Calculated properties

[LAK on r²SCAN geometries] non-crystalline In-Ga oxide of metal composition In:Ga = 1:5, In atom (neighbours O at 2.01, 2.05, 2.12, 2.14 and 2.35 Å; nearest metal Ga at 2.99 Å; 5.05 Å from the defect) at an O vacancy with one H 3.1 Å away (charge 0; as a hydroxyl; the missing O was bonded to 1 In and 2 Ga; the metals nearest to the vacant site are Ga at 1.5 Å, Ga at 1.5 Å, Ga at 3.0 Å, In at 3.0 Å and In at 3.4 Å) (remark: a learned potential made the glass; this form is never the stable one in HSE06): net s spin on the atom (in its PAW sphere) = 0.008 electrons, net p spin on the atom (in its PAW sphere) = -0.001 electrons, net d spin on the atom (in its PAW sphere) = 0.002 electrons
[ωB97X-D3(BJ)] gas-phase ligand exchange Al(CH3)2Cl + Al(N(CH3)2)3 → Al(N(CH3)2)(CH3)2 + Al(N(CH3)2)2Cl: reaction entropy at 298 K and 1 bar = 6.0 J/(mol K), zero-point contribution to the reaction enthalpy = 1.6 kJ/mol